Calculated properties

Formula; Space group; Case; Method; Remark; Result
amorphous In-Ga oxide (In:Ga = 1:5); -; "Ga atom (neighbours O at 1.88, 1.91, 1.95, 1.98 and 2.03 Å; nearest metal In at 3.05 Å; 2.95 Å from the defect) at interstitial H (charge +1; as a hydroxyl; nearest metals Ga at 2.4 Å, Ga at 2.5 Å, Ga at 2.9 Å, In at 3.0 Å and Ga at 3.1 Å)"; r²SCAN; "such values missed their lab check; a learned potential made the glass; includes a lasting rearrangement of the glass"; "⁷¹Ga quadrupole coupling constant (C_Q) -16.5 MHz; asymmetry η_Q of the quadrupole coupling tensor 0.80"
Ni3Si (trinickel silicide); Pm-3m; Ge replacing Ni; optB86b-vdW on r2SCAN geometries; not checked against measurements; Ge impurity formation energy, referenced to bulk Ge and bulk Ni 0.63 eV
HfZrO4 (hafnium zirconate); Pc; La replacing Zr next to a vacancy on the O sublattice, polar orthorhombic phase, Hf and Zr in alternate (001) planes, charge 0, spin 1/2, on the O site with 1 Hf and 2 Zr at a mean 2.11 Å, about C1 symmetry, nucleus: La with 7 O at 2.30 to 2.81 Å, part of the defect, 3.71 Å from the atom with the most spin; r2SCAN on HSE06 geometries; the isotropic part lacks core polarization; "¹³⁹La isotropic hyperfine coupling constant 389 MHz; axial component T of the ¹³⁹La A-tensor (A∥ = a_iso + 2T) 42.6 MHz"
4H-carborundum; -; Pt replacing Si, 4H polytype, charge +1, spin 1/2, on the hexagonal site of Si, about Cs symmetry, nucleus: C with 3 Si at 1.88 to 1.91 Å and 1 Pt at 2.01 Å, 2.01 Å from the atom with the most spin, mean of 2 alike; DD-PBE0 on HSE06 geometries; -; "isotropic ¹³C hyperfine coupling constant 3.38 MHz; b(¹³C) (where A∥ = a + 2b) 7.94 MHz; spin-up minus spin-down electron count in the atom's Voronoi cell 0.077 electrons"
silicon-doped Ga2O3 in the α (R-3c) phase (Si on 6.25% of Ga sites, 2.6×10²¹ Si atoms per cm³); -; neutral dopants on a regular lattice, r2SCAN cell of the dopant-free crystal, SOC off; TASK on r2SCAN geometries; the same calculation in HSE06 missed its lab check; "optical effective mass for the same electron doping modeled by a rigid Fermi-level shift in the undoped host 0.539 m₀; unscreened ħω_p (undoped host, rigid bands, same electron concentration) 2.57 eV"
zinc-blende GaAs; F-43m; Nb on Ga's site, in its lowest form at each charge; DD-r2SCAN; -; "relaxation volume (charge state +1, electron reservoir at the VBM) 9.5 Å^3; relaxation volume for q = +1, E_F at the CBM 27.8 Å^3; minimum dE_f/dε over defect orientations for biaxial tensile strain in the (001) plane, q = +1, E_F at the VBM -61 meV/%; max. slope of formation energy vs. (001) biaxial tensile strain across orientational variants of the defect, q = +1, E_F = VBM -32 meV/%; strain derivative of the defect formation energy for uniaxial stress along [110] (tensile strain positive), charge state +1, E_F at the VBM, minimum over defect orientations -30 meV/%; maximum strain derivative of the defect formation energy over orientations, uniaxial tension along [110], charge state +1, Fermi level at the VBM -16 meV/%"
amorphous-phase TeO2; -; reaction Te-O + NH3 → Te-NH2 + H-O of one molecule with one Te-O bond, lowest identified by screening such bonds; r2SCAN on r2SCAN+rVV10 geometries; "the same calculation in r2SCAN+rVV10 missed its lab check on reaction energies; a learned potential made the glass"; reaction energy ΔE referenced to the isolated molecule and the bare glass, negative if favorable 0.23 eV
wurtzite gallium mononitride; -; F replacing N next to S replacing N, global-minimum configuration found for each charge state; HSE06; "the pair may not be bound; not checked against measurements"; "relaxation volume (charge state +3, electron reservoir at the VBM) 20.9 Å^3; relaxation volume for q = +3, E_F at the CBM 39.2 Å^3; formation energy shift per percent of tensile biaxial (001) strain, q = +3, at E_F = E_V -489 meV/%; strain derivative of the defect formation energy for uniaxial stress along [100] (tensile strain positive), charge state +3, E_F at the VBM, minimum over defect orientations -169 meV/%; maximum strain derivative of the defect formation energy over orientations, uniaxial tension along [100], charge state +3, Fermi level at the VBM -164 meV/%"
interstitial O near the interface of amorphous HfO2 on amorphous In3GaZn2O8; -; 5.1 Å into the amorphous HfO2 from interface 1, bonded to 3 Hf + 1 O at charge +2, bonded to 3 Hf at charge -2; HSE06; "one site in one model; the defect moves or rebonds away from this site; this method missed its lab check"; isotropic O-17 hyperfine coupling constant of the atom with the largest spin density, charge state -1 -53.3 MHz
RhSi (rhodium monosilicide); Pnma; tungsten impurity atoms dissolved, element-rich limits at μ_i = μ_i(pure element) or where a vacancy formation energy reaches zero, other compounds neglected; optB86b-vdW on r2SCAN geometries; "the same calculation in r2SCAN missed its lab check; this route is in doubt"; "equilibrium activation energy for diffusion by the Rh vacancy mechanism, relative to its most stable site (Rh-rich limit) 5.62 eV; activation energy for Rh-vacancy-mediated diffusion at equilibrium under Si-rich conditions, referenced to the most stable site 3.58 eV"
interstitial O near the interface of SiO2 on the polar faces of 4H-SiC; -; 2.0 Å into the amorphous SiO2 from interface 2, the C face, (000-1), of 4H-SiC against SiO2, bonded to 1 O + 1 Si at charge 0, bonded to 2 Si at charge -2; TASK; "one site in one model; its rebonding leaves an atom further out short of a bond; not converged with the cell's size; its depth differs with its charge; the same calculation in HSE06 missed its lab check"; effective correlation energy U for defect charge q = -1 1.58 eV
otherwise H-passivated Si(001)-(2×1) surface; -; band of the umbrella of GeH3 bonded to Ge (one mode per cell) at the reacting site after the step Ge2H6(g) → Ge2H5* + H* (at the two atoms of one dimer (bare Si and bare Si)), lateral cell size 2.4 nm²; r2SCAN+rVV10; the product may have lower forms; "harmonic vibrational wavenumber ν̃ 787 1/cm; harmonic frequency of the deuterated isotopologue (D replacing H) 564 1/cm"
V2N (divanadium nitride); P-31m; migration of the In interstitial; optB86b-vdW on r2SCAN geometries; not checked against measurements; "migration energy in the (001) plane 2.08 eV; upper bound on the barrier to 3D long-range migration, E_m 3.09 eV; solution energy at the highest saddle point, relative to bulk In 9.47 eV"
h-boron nitride; -; C replacing N, total magnetic moment 0 μB for q = +1 and 1 μB for q = 0; HISS + one-dimensional multiphonon theory with HSE06 coupling; such values missed their lab check badly, and real capture can be far faster; hole capture cross section by direct multiphonon emission at 300 K for the defect in charge state 0 3.3e-15 cm²
InGaZnO4 (R3m) containing 1.4×10²¹ cm⁻³ of Lu_Zn defects (11.1% of Zn sites); -; host crystal with unmixed Ga and Zn layers at its undoped r2SCAN lattice constants, regularly spaced neutral dopants, without spin-orbit effects; TASK on r2SCAN geometries; not checked against measurements; computed bandgap of the undoped material 2.672 eV
Ti2N (dititanium nitride); P42/mnm; migration of the Nb interstitial; r²SCAN; -; "local magnetic moment on Nb in the transition state 0 μB; saddle-point relaxation volume 15.2 Å^3; minimum Nb-Ti distance at the transition state 2.31 Å; minimum Nb-N distance at the transition state 2.39 Å"